r²SCAN+rVV10 run on ZnGa4 [R-3m] finished: magnetic moment = 0.00 μ_B/atom
r²SCAN+rVV10 run on CuGa2 [Fm-3m] finished: magnetic moment = 0.00 μ_B/atom
HSE06 run on MoO6Pb3 [Pnma, No. 62] finished: magnetic moment = 0.00 μ_B/atom
r2SCAN run on GeMoSiV5 [Pmm2, No. 25] finished: magnetic moment = 0.00 μ_B/atom
PBEsol run on Cu2Ga4Bi [I4/mmm] finished: magnetic moment = 0.00 μ_B/atom
r²SCAN+rVV10 run on HgMo3Se6 [C2/m, No. 12] finished: magnetic moment = 0.00 μ_B/atom
r²SCAN+U run on Fe2LiO8Rh3 [R-3m, No. 166] finished: magnetic moment = 0.00 μ_B/atom
optB88-vdW run on InSnBi2 [P-4m2] finished: magnetic moment = 0.00 μ_B/atom
r2SCAN run on CHfN3NbTaTi [Pmmm, No. 47] finished: magnetic moment = 0.00 μ_B/atom
HSE06+D3 run on 1T-hafnium disulfide [P-3m1, No. 164] finished: magnetic moment = 0.00 μ_B/atom
r2SCAN run on H4HfMg [P6_3mc, No. 186] finished: magnetic moment = 0.00 μ_B/atom
HSEsol run on HgZnSi2As4 [Pc] finished: magnetic moment = 0.00 μ_B/atom